the reaction Ni(acac)2(g) + 2 SiH4(g) → NiSi2(s) + 2 CH3C(O)CHCCH2(g) + 3 H2(g) + 2 H2O(g), acac: acetylacetonate
functional: ωB97M-V with measured sublimation enthalpies and rev-vdW-DF2's formation energy of the solid
remark: this method missed its lab check
ΔH(298 K) of reaction: 1.56 eV

gas-phase ion-pair formation e⁻ + Sn(NHMe)(NEtMe) → Sn(NEtMe)⁻ + NHMe⁺ (rearranged) + e⁻
functional: ωB97M-V//ωB97X-D3(BJ)
remark: not checked against measurements
thermochemical threshold at 0 K: 8.19 eV